First-principles data

Crystal, Space group, Functional, Result
ordered Mg0.5Zn0.5Se, "R-3m, rhombohedral", PBE, Poisson's ratio (Hill average) 0.236; longitudinal speed of sound in a polycrystal 4.974 km/s; transverse speed of sound in a polycrystal 2.923 km/s; elastic Debye temperature 352.3 K
RbScS2 (rubidium scandium sulfide), "R-3m, rhombohedral", r2SCAN, theoretical band gap 2.10 eV